Calculated properties

formula, case, method, remark, result
amorphous InGaZnO4 (a-InGaZnO4), "In atom (bonded to 5 O; 3.89 Å from the defect) at an O vacancy (charge +2; the missing O was bonded to 2 In and 1 Ga; nearest metals Ga at 2.1 Å, In at 2.5 Å, In at 2.5 Å, Ga at 2.6 Å and Ga at 3.3 Å)", HSE06 on r2SCAN geometries, "such values missed their lab check, which had only other elements; a learned potential made the glass", ¹¹⁵In quadrupolar coupling constant C_Q -85 MHz
non-crystalline SiO2, "one CH4 molecule, bottleneck of one cell, ring = 7 Si + 7 O, d(bottleneck center–nearest atom) = 2.26 Å in the unperturbed host, guest–host d_min = 2.13 Å for H···O", r2SCAN+rVV10, not checked against measurements; a learned potential made the glass, "gas permeation barrier, taken as the maximum insertion energy along the easiest path through the glass with respect to the free gas 1.43 eV; diffusion barrier (highest point on the lowest-barrier path through the glass, relative to the lowest-energy site) 1.69 eV; zero-point vibrational energy correction to the permeation barrier height 0.15 eV"